1. alpha-alumina (space group R-3c), Nb_{Al}, defect charge -1, spin moment 3 μB, concentration 1·10²⁰ cm⁻³, neglecting scattering by free electrons and holes: PBEsol (partly with r²SCAN force constants) + T-matrix and Boltzmann transport (remark: the same calculation in r2SCAN missed its lab check on dopants that give free carriers; the defect's scattering is probably a little low; leaves out scattering by the defect's spin or reorientation) 300 K lattice thermal conductivity k⊥c 26.1 W/m-K, phonon thermal conductivity parallel to the c-axis at T = 300 K 25.9 W/m-K
2. the gas-phase oxidative addition Ru(CO)3 + H2 → RuH2(CO)3: r²SCAN-D4//ωB97X-D3(BJ) (remark: the same calculation in ωB97M-V missed its lab check on activation energies) enthalpy of the singlet transition state for step 2 of 2 relative to the separated reactants at 298 K -71.2 kJ/mol